First-principles data

LaAg4In2 (I4/mmm) by PBEsol (remark: without LO-TO splitting) -> highest zone-center phonon 212 cm⁻¹
Hf2MoCu (Fm-3m) by PET-OMAD-S (machine-learned potential) (remark: without LO-TO splitting) -> highest zone-center phonon 178 cm⁻¹
Sc₂SbSe (R3m) by PET-MAD-S 1.6 (machine-learned potential) (remark: without LO-TO splitting) -> highest zone-center phonon 233 cm⁻¹
ordered Cd₀.₂₅Hg₀.₅Zn₀.₂₅Te₀.₂₅S₀.₇₅ (Amm2) by PBEsol (remark: without LO-TO splitting) -> highest zone-center phonon 286 cm⁻¹